{"compound": "GaAlP2", "space_group": "P-4m2", "system": "+2.4% biaxial strain in the (110) plane", "method": "PW91", "average volume per atom [Å³ per atom]": 21.4}
{"compound": "FeCoB2", "space_group": "Amm2, No. 38", "method": "SevenNet-0 (machine-learned potential)", "average volume per atom [Å³ per atom]": 7.9}
{"compound": "Mo6PtNi", "space_group": "P4/mmm", "method": "PBE+rVV10L", "average volume per atom [Å³ per atom]": 14.9}
{"compound": "Li2IrReO6", "space_group": "R3", "system": "+2% biaxial strain in the (0001) plane", "method": "PBEsol", "average volume per atom [Å³ per atom]": 10.0}
{"compound": "GaAl3N4", "space_group": "Pmm2, No. 25", "method": "PBE", "average volume per atom [Å³ per atom]": 10.4}
{"compound": "Ru4GeSi", "space_group": "P-6, No. 174", "method": "PBE", "average volume per atom [Å³ per atom]": 14.1}
{"compound": "Ru7Co", "space_group": "Amm2, No. 38", "system": "+0.5% [001] uniaxial strain", "method": "PET-OMat-S (machine-learned potential)", "average volume per atom [Å³ per atom]": 13.4}
{"compound": "Ga4TeSe2S", "space_group": "P3m1, No. 156", "system": "(0001) in-plane biaxial strain of -4.5%", "method": "PBE+D3(BJ)", "average volume per atom [Å³ per atom]": 23.5}
{"compound": "La2Au2GeIn", "space_group": "P3m1, No. 156", "system": "+2% [1-100] uniaxial strain", "method": "r2SCAN", "average volume per atom [Å³ per atom]": 25.3}
{"compound": "ZrWO5", "space_group": "I4mm", "method": "PET-MAD-S 1.6 (machine-learned potential)", "average volume per atom [Å³ per atom]": 19.4}
{"compound": "InGaSe2", "space_group": "I222, No. 23", "method": "SevenNet-l3i5 (machine-learned potential)", "average volume per atom [Å³ per atom]": 26.7}
{"compound": "Li3RuNi3O8", "space_group": "R-3m, No. 166", "method": "PBE", "average volume per atom [Å³ per atom]": 9.6}
{"compound": "SrSnNbTiO6", "space_group": "F-43m, No. 216", "system": "(001) in-plane biaxial strain of -1.5%", "method": "PBE", "average volume per atom [Å³ per atom]": 12.6}
{"compound": "Nb7Co6", "space_group": "R-3m", "method": "PBE", "average volume per atom [Å³ per atom]": 14.3}
{"compound": "GaNbC2", "space_group": "P63mc", "method": "PBEsol", "average volume per atom [Å³ per atom]": 13.4}
{"compound": "L12 NbRu3", "system": "P = 5 GPa", "method": "r2SCAN+rVV10", "average volume per atom [Å³ per atom]": 14.2}